Calculated properties

Crystal & Space group & System & Method & Remark & Result \\
\hline
amorphous InGaZnO$_{4}$ generated with a cooling rate of 270 K/ps & - & O atom (neighbours Zn at 1.94 Å (which has 4 O), In at 2.05 Å (5 O), In at 2.06 Å (5 O)), non-defective cell, melt-quench realization 2, spectrum broadened by 1 eV, photon energies calibrated using the experimental ZnO peak & LAK with a full core hole on r2SCAN geometries & not checked against measurements; a learned potential made the glass & peak cross-section of the O K-edge absorption (1st of 4 peaks) 0.71 Mb; peak cross-section of the O K-edge absorption (2nd of 4 peaks) 0.80 Mb; peak cross-section of the O K-edge absorption (3rd of 4 peaks) 0.48 Mb; peak cross-section of the O K-edge absorption (4th of 4 peaks) 0.43 Mb \\
TaC & Fm-3m & Au on C's site & r2SCAN meta-GGA & not checked against measurements & solution energy (against bulk Au and diamond) 5.56 eV \\
tetragonal (P42/nmc) HfO2 with Si on 6.25% of the cation sites & - & stress-free, one quasi-random Hf30Si2O64 cell & r2SCAN meta-GGA & not checked against measurements; the tetragonal cell is distorted, and is tetragonal only on average & theoretical band gap (counting any defect levels) 5.1 eV \\
gas-phase insertion Al(CH3CH(CH3)O)(CH3)2 + SiCl2 → Al(CH3CH(CH3)O)(SiCl2CH3)(CH3) & - & - & ωB97M-V//ωB97X-D3(BJ) & - & reaction enthalpy at 298 K -142.8 kJ/mol; Gibbs energy of reaction at 100 °C and 1 bar -71.6 kJ/mol; Gibbs energy of reaction at 200 °C and 1 bar -51.8 kJ/mol; Gibbs energy of reaction at 300 °C and 1 bar -32.1 kJ/mol; Gibbs energy of reaction at 400 °C and 1 bar -12.4 kJ/mol \\